Computed values

At the optB88-vdW//rev-vdW-DF2 level, the reaction Ru(cymene)(chd)* → Ru(chd)* + cymene* on Ru(0001) precovered with 0.6 cymene per nm² (1.59 nm² cell, chd: 1,3-cyclohexadiene, cymene: p-cymene) (remark: the same calculation in rev-vdW-DF2 missed its lab check on clean surfaces' barriers; the barrier may be too high, as the path starts above the reactants' lowest state; the clean surface's value is doubtful) shows a change in transition-state energy from the clean surface, with both energies relative to the gas of 0.16 eV.
According to r²SCAN+rVV10//rev-vdW-DF2, the reaction Mo((CH3)3CN)2Cl2* → Mo(CH3C(CH2)(CH3)N)((CH3)3CN)Cl2* + H* on Mo(110) precovered with 6.8 N per nm² (1.75 nm² cell) (remark: the same calculation in rev-vdW-DF2 missed its lab check on clean surfaces' barriers; the surface itself rearranges; the layer rearranges into a higher form than its reference, and a lower one may exist; the clean surface's cell may differ in width) has a change in transition-state energy from the clean surface, with both energies relative to the gas of 2.70 eV.
According to rev-vdW-DF2, the reaction Ni(acac)2* → Ni(CH3C(O)CC(CH3)O)(acac)* + H* on Al/Ni-terminated NiAl(110) precovered with 7.3 CH3 per nm² (1.64 nm² cell, acac: acetylacetonate) (remark: this method missed its lab check on clean surfaces' barriers; it binds differently on the clean surface) has a change in transition-state energy from the clean surface, with both energies relative to the gas of 1.23 eV.
According to RPBE//rev-vdW-DF2, the reaction O2* → 2 O* on Ir(111) precovered with 1.9 (MeCp) per nm² (1.61 nm² cell) (remark: the clean surface's cell may differ in width) has a change in transition-state energy from the clean surface, with both energies relative to the gas of -0.11 eV.
According to RPBE//rev-vdW-DF2, the reaction RhCp(CO)2* → Rh(CO)2* + (Cp)* on Rh(111) precovered with 5.1 H per nm² (1.57 nm² cell) (remark: only an estimate, as no saddle converged; DFT didn't follow the whole path; the clean surface's value is doubtful; it binds differently on the clean surface) has a change in transition-state energy from the clean surface, with both energies relative to the gas of 0.47 eV.
According to RPBE//rev-vdW-DF2, the elementary step H2* → 2 H* on the Si termination of tetragonal MoSi2(112) at a precoverage of 9.7 H nm⁻² (1.24 nm² cell) (remark: the barrier may be too high, as the path starts above the reactants' lowest state; the surface itself rearranges; the layer rearranges into a higher form than its reference, and a lower one may exist; DFT didn't follow the whole path; it binds differently on the clean surface) has a change in transition-state energy from the clean surface, with both energies relative to the gas of 0.78 eV.
According to optB88-vdW//rev-vdW-DF2, Al(C2H5)3* → Al(C2H5)2* + C2H5* on C2H5-precovered, Al-terminated θ-CuAl2(001) (6.2 C2H5/nm²) (1.46 nm² cell) (remark: the same calculation in rev-vdW-DF2 missed its lab check on clean surfaces' barriers; the surface itself rearranges; the layer rearranges into a higher form than its reference, and a lower one may exist; it binds differently on the clean surface) has a change in transition-state energy from the clean surface, with both energies relative to the gas of 2.67 eV.
At the optB88-vdW//rev-vdW-DF2 level, bond cleavage in Si2Cl6* yielding SiCl2SiCl3* and Cl* on the Ni/Si-terminated (111) facet of NiSi decorated with Si adatoms at 2.6 nm⁻² (1.16 nm² cell) (remark: the same calculation in rev-vdW-DF2 missed its lab check on clean surfaces' barriers; it binds differently on the clean surface) shows a change in transition-state energy from the clean surface, with both energies relative to the gas of -0.03 eV.